Q: What does ωB97M-V/SMD//B3LYP-D4 give for the aqueous oxidation of the Si-H bond of Si(SiH3)3-H (a cluster model of silicon) by H2O2 with HCl (3 extra explicit H2O, preassociated etchant at 1 mol/L, concerted oxidation) (remark: this method missed its lab check; probably too high, as this functional overestimates saddles with a long O-O bond)?
A: The Gibbs energy of the transition state relative to the separated reactants (Si-O forms, H-O forms, Si-H breaks, O-O breaks and H transfer, 25 °C) is 139.1 kJ/mol.

Task: estimate the ωB97M-V/SMD//B3LYP-D4 result for the aqueous oxidation of the Si-H bond of SiH(SiH3)2-H (a cluster model of silicon) by H2O2 with HF (3 extra explicit H2O, preassociated etchant at 1 mol/L, concerted oxidation) (remark: this method missed its lab check; probably too high, as this functional overestimates saddles with a long O-O bond).
Answer: GTS − ΣG(isolated reactants) (25 °C, Si-O and H-O formed, Si-H and O-O cleaved, 2 H transferred) 166.0 kJ/mol

Task: estimate the ωB97M-V/SMD//B3LYP-D4 result for aqueous Si-H bond oxidation with AcOOH as the oxidant in the Si(GeH₃)(SiH₃)₂-H cluster used to model SiGe (concerted oxidation with 3 additional explicit waters, etchant concentration 1 mol L⁻¹) (remark: this method missed its lab check; probably too high, as this functional overestimates saddles with a long O-O bond).
Answer: GTS − ΣG(isolated reactants) (25 °C, Si-O and H-O formed, Si-H and O-O cleaved, 2 H transferred) 144.0 kJ/mol

Task: estimate the ωB97M-V/C-PCM//B3LYP-D4 result for the aqueous oxidation of the Ge-H bond of Ge(SiH3)3-H (a cluster model of SiGe) by peracetic acid (3 further explicit waters, etchant at 1 mol/L, one-step oxidation) (remark: this method missed its lab check; probably too high, as this functional overestimates saddles with a long O-O bond).
Answer: ΔG(separated reactants → TS, 25 °C) for concerted formation of Ge–O and H–O and cleavage of Ge–H and O–O 138.6 kJ/mol